crystal  space group  method  result
W₅RuIr₄  P4/mmm  r2SCAN meta-GGA  ρλ product along the least favorable axis 18.2 ×10⁻¹⁶ Ω m²
MnAl (manganese aluminum)  I4₁/amd  r2SCAN meta-GGA  ρλ product along the least favorable axis 19.3 ×10⁻¹⁶ Ω m²; spin polarization of the current 54 %
Y3CrAl3Si2  P-62m  r2SCAN meta-GGA  ρλ product along the least favorable axis 101 ×10⁻¹⁶ Ω m²
Cr6Rh5Ir  Immm  r2SCAN meta-GGA  ρλ product along the least favorable axis 9.17 ×10⁻¹⁶ Ω m²
Zr4Cu3Au  Pmm2  r2SCAN meta-GGA  ρλ product along the least favorable axis 22.6 ×10⁻¹⁶ Ω m²; spin polarization of the current 0.0 %
TaRh  P4/mmm  r2SCAN meta-GGA  ρλ product along the least favorable axis 6.33 ×10⁻¹⁶ Ω m²
LaCrGe₃  P6₃/mmc  r2SCAN meta-GGA  ρλ product along the least favorable axis 91.0 ×10⁻¹⁶ Ω m²
CaAu₁₁Ge  C2/m  r2SCAN meta-GGA  ρλ product along the least favorable axis 18.5 ×10⁻¹⁶ Ω m²
La₂Al₃Ge  P-6m2  r2SCAN meta-GGA  ρλ product along the least favorable axis 26.7 ×10⁻¹⁶ Ω m²
K₆SnF₁₂  R-3  r2SCAN meta-GGA  ρλ product along the least favorable axis 225 ×10⁻¹⁶ Ω m²; spin polarization of the current -100 %
Zr₅Al₂Te₂  Cmce  r2SCAN meta-GGA  ρλ product along the least favorable axis 61.2 ×10⁻¹⁶ Ω m²
Ag₅S₂F  Cm  r2SCAN meta-GGA  ρλ product along the least favorable axis 244 ×10⁻¹⁶ Ω m²
YbSi₃  I4/mmm  r2SCAN meta-GGA  ρλ product along the least favorable axis 18.3 ×10⁻¹⁶ Ω m²
SrAg4Ge2  Cmmm  r2SCAN meta-GGA  ρλ product along the least favorable axis 17.1 ×10⁻¹⁶ Ω m²
Ag3Zn2Al6  R-3m  r2SCAN meta-GGA  ρλ product along the least favorable axis 15.6 ×10⁻¹⁶ Ω m²
ordered HfPtCuIn₀.₅Al₀.₅  P-4m2  r2SCAN meta-GGA  ρλ product along the least favorable axis 22.8 ×10⁻¹⁶ Ω m²
Sc₄Co₃Ni  P4/mmm  r2SCAN meta-GGA  ρλ product along the least favorable axis 14.8 ×10⁻¹⁶ Ω m²; spin polarization of the current 68 %
BaNiIn4  Pmma  r2SCAN meta-GGA  ρλ product along the least favorable axis 26.5 ×10⁻¹⁶ Ω m²
Pd3PtIn2  Cmmm  r2SCAN meta-GGA  ρλ product along the least favorable axis 19.4 ×10⁻¹⁶ Ω m²
Mg₄Ga₂N  I4₁/amd  r2SCAN meta-GGA  ρλ product along the least favorable axis 95.2 ×10⁻¹⁶ Ω m²
MgAu₃In  Cm  r2SCAN meta-GGA  ρλ product along the least favorable axis 16.7 ×10⁻¹⁶ Ω m²
Nb5Pd4Si4  I4/m  r2SCAN meta-GGA  ρλ product along the least favorable axis 19.5 ×10⁻¹⁶ Ω m²
LaVOTe₂  C2/m  r2SCAN meta-GGA  ρλ product along the least favorable axis 408 ×10⁻¹⁶ Ω m²; spin polarization of the current -36 %
CaCo6Ga6  Immm  r2SCAN meta-GGA  ρλ product along the least favorable axis 21.8 ×10⁻¹⁶ Ω m²; spin polarization of the current 19 %